At the r2SCAN+rVV10 with HSE06 band edges level, Fdd2 Ba3P4(100) on Pnma CaSc2O4(001) shows a valence band discontinuity ΔE_v (positive if higher in the film) of 2.73 eV and a conduction band discontinuity ΔE_c (positive if higher in the film) of -1.39 eV.